compound, symmetry, system, functional, remark, surface energy γ [J/m2]
(111) Hf3NZr6 surface, Cmc21, -, r2SCAN, -, 2.08
(010) Bi4Mg3Sb2 surface, P-1, -, r2SCAN+rVV10, -, 0.49
(010) Nb4O32PdSr23 surface, Cm, -, r2SCAN, -, 0.67
(100) F5LiSi surface, P-1, -, r2SCAN+rVV10, -, 0.43
(10-10) ordered Hf2Ga0.5Al0.5C surface, P-6m2, -, r2SCAN, -, 1.97
(101) iron digermanide surface, I4/mcm, -, r2SCAN, -, 1.04
(311) Ca4Sb2Te surface, Fd-3m, -, r2SCAN+rVV10, -, 0.63
(112) ordered Pb9Zr0.5Ti0.5O11 surface, I4, -, r2SCAN+rVV10, may be polar, 0.61
(101) GeHgIn2N4 surface, I-42m, -, r2SCAN, -, 1.64
(010) O8Si2V3 surface, Cmce, -, r2SCAN+rVV10, -, 2.17
Hf2CuSi2, C2/m, (311) surface, r2SCAN, -, 2.04
(20-1) Nb2O7Th surface, C2/m, -, r2SCAN, -, 0.78
Ta2GaB, P63/mmc, (0001) surface, r2SCAN, -, 2.49
Cu2HgGeTe2Se2, C2, (11-1) surface, r2SCAN+rVV10, -, 0.51
(20-1) ordered MgGa2SiSb0.125As3.875 surface, Cm, -, r2SCAN, -, 0.70
La3BiO6, C2/c, (010) surface, r2SCAN, -, 0.39
(101) B2NbNi surface, Pnma, NM calculation, r2SCAN, -, 3.08
(001) Ca2Pd3 surface, Cmce, -, r2SCAN, -, 1.01
(013) CuRb2S4Ta surface, Fddd, -, r2SCAN+rVV10, -, 0.30
(013) CuV2 surface, Immm, -, r2SCAN, -, 2.21
(11-1) Hf3OZr surface, Cm, -, r2SCAN+rVV10, -, 2.31
Nb3AlC, Cmcm, (150) surface, r2SCAN, -, 2.45
Y2Rh2In, Immm, (011) surface, r2SCAN, -, 1.34
Sc3Zr2C2N2, R-3m, (0001) surface, r2SCAN, -, 1.62
(11-20) thallium magnesium trifluoride surface, P63/mmc, -, r2SCAN, -, 0.54
Pb2InI5, I4/mcm, (102) surface, r2SCAN+rVV10, -, 0.23
Ba2PdGa, R3m, (0001) surface, r2SCAN+rVV10, -, 0.26
CdZnSn2As4, I-4, (211) surface, r2SCAN, -, 0.64
(011) MoTiZr surface, Imma, -, r2SCAN, -, 2.27
(10-11) As4Pd6Sr surface, P-6m2, -, r2SCAN, -, 0.78
AuIn2, Fm-3m, (110) surface, r2SCAN+rVV10, -, 0.89
(10-10) AsTe3Zr3 surface, P63/m, -, PBEsol, -, 0.69